DFT results

* GaAl3O6 [R3], neutral Ga vacancy: r2SCAN meta-GGA change of the net moment by a vacancy 3 μB
* wolframite-type indium orthovanadate: r2SCAN meta-GGA density 5.79 g/cm³, energy above competing phases 56 meV/atom, cohesive energy 5.28 eV/atom; vs expt.: InVO4 (phase not stated): density 4.61 g/cm³ (crystalline phase)
* YCuS₂ [P3m1]: r2SCAN meta-GGA density 4.45 g/cm³, cohesive energy 5.07 eV/atom
* CsHfZrTi₄GaSi₉Te₂ [Pmm2]: r2SCAN+rVV10 mean surface energy of the equilibrium shape 0.60 J/m², share of the equilibrium shape on its main form of face 74 %, flatness of the equilibrium shape 5.16, elongation of the equilibrium shape 1, sphericity of the equilibrium shape 0.59, formation energy of a 5 nm particle -0.558 eV per atom
* MgPt₈ [I4/mmm]: r2SCAN meta-GGA calculated band gap 0.0 eV
* LiLaLuBiO6 [P21]: r2SCAN meta-GGA bulk modulus 78 GPa
* Ir₄Ga₈B(102) slab [I4₁/acd]: r2SCAN meta-GGA (remark: on (102), nearest to Ir) barrier to splitting gaseous H2 in r2SCAN 0.06 eV, transition-state energy for splitting H2 in r2SCAN 0.06 eV
* NiCo₄Te₁₀ [C2/m]: DFT (PBEsol) shear modulus 34 GPa, Young's modulus 89 GPa
* Ti₂TaO₂N₃ [Cmcm]: HSE06 hybrid DFT net magnetic moment 0.0 μB/atom
* NaGaSi₂O₆ [Pbca]: r2SCAN meta-GGA formation energy -2.7 eV/atom
* chrysoberyl (beryllium aluminium oxide): r2SCAN+rVV10 bulk modulus 239 GPa; vs expt.: bulk modulus 242 GPa (chrysoberyl, single crystal, isothermal, pressure derivative assumed 4, static compression)
* AgNb₂Se₄ [Cmce]: r2SCAN meta-GGA net magnetic moment 0.0 μB/atom